GW (G₀W₀@r²SCAN) run on ordered CdTe0.25Se0.25S0.5 (space group I-42m, tetragonal) finished: calculated Eg = 1.82 eV
r²SCAN + SOC run on InMgAgF6 (space group P4_2nm, tetragonal) finished: valence-band spin splitting = 0.00 meV, valence-band spin-splitting coefficient α = 0.06 eV Å, conduction-band spin splitting = 0.00 meV
r²SCAN+rVV10 run on TaMnS4 (space group Pmn2_1, orthorhombic) finished: (ρλ)_max (worst transport axis) = 822 ×10⁻¹⁶ Ω m², degree of transport spin polarisation = -18 %
r2SCAN run on KN2H6I (space group C2/c, monoclinic) finished: r2SCAN-calculated gap in the absence of spin-orbit effects = 4.27 eV
r2SCAN run on NpSrLi2Se4 (space group P2/m, monoclinic) finished: m*h,b = 0.74 m₀, hole mass 2° off [101] = 1.5 m₀, hole mass 2° off [10−1] = 26 m₀
r2SCAN run on Sc2CuAu3 (space group P4mm) finished: ε2^inter(0.5 eV) = 14, ε2^inter(0.75 eV) = 8.8, ε2^inter(1 eV) = 8.9, ε2^inter(1.25 eV) = 12, ε2^inter(1.5 eV) = 18, ε2^inter(2 eV) = 18
r2SCAN run on Mn2YGe2 (space group I4/mmm, tetragonal) finished: incompressibility = 85 GPa
r2SCAN run on Zn4Au3CuSr2 (space group P-4m2, tetragonal) finished: average Bader volume of Sr = 19.1 Å3, average Bader volume of Cu = 18.6 Å3, average Bader volume of Au = 28.2 Å3, average Bader volume of Zn = 16.3 Å3